Compound; Symmetry; System; Theory; Result
K₃AuSe₂; R3̄c; -; PBEsol; "lowest optical phonon at the zone centre (negative if imaginary) 47.15 cm⁻¹; mean electronic relative permittivity 3.877; long-wavelength refractive index (mean over directions) 1.969; birefringence (extraordinary less ordinary index) 0.425"
Y₆In₂GaP₃; C2/m; biaxial ε∥ = -0.5%, (010) plane; PBEsol; lowest optical phonon at the zone centre (negative if imaginary) 51.21 cm⁻¹